DFT-HSE06 predicts that Sn vacancy in kesterite Cu2ZnSnSe4 [I-4] (remark: further charges may be stable) has an emission width at 300 K (hole capture at charge 0) of 0.28 eV.
r2SCAN with HSE06 band edges gives a vacancy on the boron sublattice (VB) in Sr₃SbBO₃ [P6₃/mmc, #194] an emission width at 300 K (electron capture at charge -2) of 0.51 eV.
r2SCAN with HSE06 band edges gives a vacancy on the boron sublattice (VB) in Ca₃SbBO₃ [P6₃/mmc, #194] (remark: further charges may be stable) an emission width at 300 K (electron capture at charge -2) of 0.53 eV.
r2SCAN+rVV10 with HSE06 band edges predicts that In on Te's site in AgInTe2 [I-42d] has an emission width at 300 K (hole capture at charge 0) of 0.20 eV.
r2SCAN with HSE06 band edges gives lithium at the calcium position (LiCa) in orthorhombic CaF₂ an emission width at 300 K (electron capture at charge 0) of 1.07 eV.
DFT-HSE06 gives W on Nb's site in MgNb2O6 [Pbcn] (remark: further charges may be stable) an emission width at 300 K (hole capture at charge 0) of 0.76 eV.
r2SCAN with HSE06 band edges predicts that vanadium at the niobium position in double perovskite Sr₂AlNbO₆ has an emission width at 300 K (hole capture at charge -1) of 0.65 eV.
r2SCAN+rVV10 with HSE06 band edges predicts that an interstitial lithium atom (Liᵢ) in PdSe₂O₅ [C2/c, #15] (remark: further charges may be stable) has an emission width at 300 K (hole capture at charge 0) of 0.50 eV.
r2SCAN+rVV10 with HSE06 band edges gives interstitial H in Rb2AgNbS4 [Fddd] an emission width at 300 K (hole capture at charge 0) of 0.39 eV.
r2SCAN with HSE06 band edges gives a vacancy on the silicon sublattice (VSi) in SrSiO₃ [Pm3̄m, #221] an emission width at 300 K (electron capture at charge -3) of 0.66 eV.
r2SCAN with HSE06 band edges predicts that Ga on Si's site in LiGaSi2O6 [C2/c] (remark: The perfect crystal gains by a distortion that a defect or a carrier set off in another calculation, so it is probably unstable at 0 K, and these numbers are for the undistorted form) has an emission width at 300 K (electron capture at charge 0) of 0.73 eV.
r2SCAN with HSE06 band edges predicts that antisite gallium on the tin sublattice (GaSn) in Ga₄SnO₇ [Pmn2₁, #31] has an emission width at 300 K (hole capture at charge -1) of 0.67 eV.
r2SCAN with HSE06 band edges gives iron at the magnesium position (FeMg) in ilmenite-type MgGeO₃ [R3̄, #148] an emission width at 300 K (hole capture at charge 0) of 0.65 eV.
r2SCAN+rVV10 with HSE06 band edges predicts that carbon at the bismuth position (CBi) in Sr₂MgBiSb [Cmc2₁, #36] (remark: further charges may be stable) has an emission width at 300 K (electron capture at charge 0) of 0.34 eV.
r2SCAN+rVV10 with HSE06 band edges predicts that a vacancy on the phosphorus sublattice (VP) in Sr₃ScP₃ [P2₁/c, #14] (atomic position 4e: 0.38, 0.08, 0.66) has an emission width at 300 K (electron capture at charge +2) of 0.30 eV.
r2SCAN with HSE06 band edges gives silicon at the nitrogen position (SiN) in Sr₂CrN₃ [P1̄, #2] (Wyckoff position 2i (0.31, 0.92, 0.49)) an emission width at 300 K (hole capture at charge -1) of 0.37 eV.
r2SCAN+rVV10 with HSE06 band edges predicts that antisite indium on the phosphorus sublattice (InP) in Sr₃In₂P₄ [Pnnm, #58] (at (x, y, z) = (0.25, 0.83, 0), Wyckoff 4g) has an emission width at 300 K (hole capture at charge -1) of 0.28 eV.
r2SCAN with HSE06 band edges predicts that Zr on Sc's site in Sc2SeS2 [Immm] has an emission width at 300 K (hole capture at charge 0) of 0.27 eV.
r2SCAN+rVV10 with HSE06 band edges gives Co on Cu's site in AgCuAl2Te4 [I-42m] (remark: further charges may be stable) an emission width at 300 K (electron capture at charge +1) of 0.32 eV.
DFT-HSE06 predicts that calcium at the silicon position (CaSi) in zincblende SiC (remark: further charges may be stable) has an emission width at 300 K (hole capture at charge -1) of 0.41 eV.
r2SCAN with HSE06 band edges predicts that an interstitial nickel atom (Niᵢ) in wurtzite AlN has an emission width at 300 K (electron capture at charge +1) of 0.61 eV.
r2SCAN+rVV10 with HSE06 band edges gives chromium at the aluminum position (CrAl) in Al₂TeSe₂ [I4₁md, #109] an emission width at 300 K (electron capture at charge 0) of 0.33 eV.
r2SCAN with HSE06 band edges gives Si vacancy in Ag2CdSiS4 [Pmn21] (remark: further charges may be stable) an emission width at 300 K (hole capture at charge -2) of 0.29 eV.
r2SCAN with HSE06 band edges predicts that fluorine at the oxygen position (FO) in O-form P₂O₅ (16b (0.08, 0.31, 0.02)) has an emission width at 300 K (hole capture at charge -1) of 0.96 eV.
r2SCAN with HSE06 band edges gives nickel at the mercury position (NiHg) in HgBeSe₂ [Pna2₁, #33] (remark: further charges may be stable) an emission width at 300 K (hole capture at charge -1) of 0.27 eV.
r2SCAN with HSE06 band edges predicts that manganese at the tin position (MnSn) in ilmenite MgSnO₃ has an emission width at 300 K (electron capture at charge +1) of 0.58 eV.
r2SCAN with HSE06 band edges gives chlorine at the fluorine position (ClF) in hexagonal tungsten bronze-type AlF₃ (16h position, fractional coordinates 0.18, 0.11, 0.53) an emission width at 300 K (electron capture at charge +1) of 1.02 eV.
r2SCAN with HSE06 band edges gives an oxygen self-interstitial (Oᵢ) in MgSeO₄ [Pnma, #62] an emission width at 300 K (hole capture at charge -2) of 0.70 eV.
r2SCAN with HSE06 band edges gives nitrogen at the oxygen position (NO) in Ca₂BiO₂(AsO₄) [Cmc2₁, #36] (Wyck. 4a, frac. coords. 0 0.18 0.76) an emission width at 300 K (electron capture at charge 0) of 0.60 eV.
r2SCAN with HSE06 band edges gives Mo on In's site in In2MoO6 [P42/mnm] (remark: further charges may be stable; Its formation energy is below zero at every Fermi level, so either the crystal takes up this defect in bulk, or a competing phase that would limit it isn't listed) an emission width at 300 K (hole capture at charge +2) of 0.56 eV.
r2SCAN with HSE06 band edges gives lanthanum at the strontium position (La_Sr) in Sr₂BiV₃O₁₁ [P1̄, #2] (Wyckoff position 2i (0.15, 0.25, 0.48)) (remark: further charges may be stable) an emission width at 300 K (hole capture at charge 0) of 0.68 eV.
r2SCAN+rVV10 with HSE06 band edges gives niobium at the molybdenum position (NbMo) in alpha-MoO₃ (remark: further charges may be stable) an emission width at 300 K (electron capture at charge 0) of 0.70 eV.